First-principles data

Crystal, System, Theory, Remark, "Energy difference from the polar Pca2_1 phase, E − E(Pca2_1) [meV per formula unit]"
"HfO2 in the monoclinic P21/c phase, Ta substituting on 12.5% of cation sites and N on 6.25% of anion sites", "stress-free, one quasi-random Hf28Ta4O60N4 cell", HSE06 on r2SCAN+rVV10 geometries, not checked against measurements, -84.7
"monoclinic ZrO2 of space group P21/c doped with La (6.25% of cation sites) and Si (3.12% of cation sites), compensated by vacancies on 1.56% of O sites", "stress-free, one quasi-random Zr29La2SiO63 cell", DFT (r2SCAN), not checked against measurements; the monoclinic phase is strongly distorted, -31.8
"monoclinic (P21/c) Hf0.5Zr0.5O2 with La on 12.5% of the cation sites, Ti on 6.25% of the cation sites and compensating vacancies on 3.12% of the O sites", "stress-free, one quasi-random Hf13Zr13La4Ti2O62 cell", DFT (r2SCAN), not checked against measurements, -12.5
antipolar orthorhombic (Pbca) Hf0.5Zr0.5O2 with V on 6.25% of the cation sites and N on 3.12% of the anion sites, "stress-free, one quasi-random Hf15Zr15V2O62N2 cell", HSE06 on r2SCAN+rVV10 geometries, not checked against measurements, 4.5
"Gd,Si-codoped t-HfO2 (P42/nmc) with 6.25% Gd and 3.12% Si on the cation sublattice and 1.56% of O sites vacant for charge compensation", "stress-free, one quasi-random Hf29Gd2SiO63 cell", DFT (PBEsol), "the same calculation in r2SCAN+rVV10 missed its lab check; the tetragonal cell is distorted, and is tetragonal only on average", -8.7
antipolar orthorhombic (Pbca) Hf0.5Zr0.5O2 with La on 12.5% of the cation sites and Ta on 12.5% of the cation sites, "stress-free, one quasi-random Hf12Zr12La4Ta4O64 cell", DFT (LDA), not checked against measurements; the polar phase is strongly distorted, -8.0
"antipolar orthorhombic (Pbca) Hf0.5Zr0.5O2 doped with 3.12 cat.% Ba, charge-compensated by oxygen vacancies on 1.56% of the O sites", "stress-free, one quasi-random Zr16Hf15BaO63 cell", HSE06 on r2SCAN+rVV10 geometries, not checked against measurements, -12.3
tetragonal (P42/nmc) HfO2 with La on 3.12% of the cation sites and F on 1.56% of the anion sites, "stress-free, one quasi-random Hf31LaO63F cell", DFT (LDA), the same calculation in r2SCAN+rVV10 missed its lab check, 61.1
"antipolar HfO2 (orthorhombic, Pbca, No. 61) with cation-site occupancies of 6.25% Al and 6.25% Y and a compensating O-site vacancy fraction of 3.12%", "stress-free, one quasi-random Hf28Al2Y2O62 cell", r2SCAN+rVV10, not checked against measurements; the polar phase is strongly distorted, -14.7
charge-compensated Ni-doped tetragonal ZrO2 (P42/nmc) with Ni on 6.25% of cation sites and vacancies on 3.12% of O sites, "stress-free, one quasi-random Zr30Ni2O62 cell", DFT (r2SCAN), the same calculation in r2SCAN+rVV10 missed its lab check, -12.8
"antipolar Pbca phase of Hf0.5Zr0.5O2 with Ca and Nb substituted on 6.25% and 12.5% of the cation sites, respectively", "stress-free, one quasi-random Hf13Zr13Nb4Ca2O64 cell", HSE06 on r2SCAN+rVV10 geometries, not checked against measurements, -7.9
"monoclinic (P21/c) ZrO2 with La on 6.25% of the cation sites, Y on 6.25% of the cation sites and compensating vacancies on 3.12% of the O sites", "stress-free, one quasi-random Zr28La2Y2O62 cell", DFT (PBEsol), not checked against measurements; the polar phase is strongly distorted, -17.3
"V:HfO2, monoclinic P21/c, with V on 12.5% and compensating vacancies on 3.12% of the cation sites", "stress-free, one quasi-random Hf27V4O64 cell", DFT (r2SCAN), not checked against measurements, -63.8
"nitrogen-doped ZrO2, monoclinic P21/c polymorph, 3.12% anion-site substitution, 1.56% of O sites vacant as compensation", "stress-free, Zr32O61N2 cell", r2SCAN+rVV10, not checked against measurements, -40.9
"antipolar Hf0.5Zr0.5O2 (orthorhombic, Pbca, No. 61) with cation-site occupancies of 6.25% Al and 3.12% Ge and a compensating O-site vacancy fraction of 1.56%", "stress-free, one quasi-random Zr15Hf14Al2GeO63 cell", r2SCAN+rVV10, not checked against measurements, 12.2
"antipolar orthorhombic (Pbca) Hf0.5Zr0.5O2 doped with 18.8 cat.% Al, charge-compensated by oxygen vacancies on 4.69% of the O sites", "stress-free, one quasi-random Hf13Zr13Al6O61 cell", r2SCAN+rVV10, not checked against measurements, -1.6